Simulation summary

1. cyclo-CH₂CH₂CH₂CHCHCH adsorbed on Rh(211): RPBE//rev-vdW-DF2 (remark: the same calculation in rev-vdW-DF2 missed its lab check) formation energy relative to CH₄(g) and H₂(g) 5.45 eV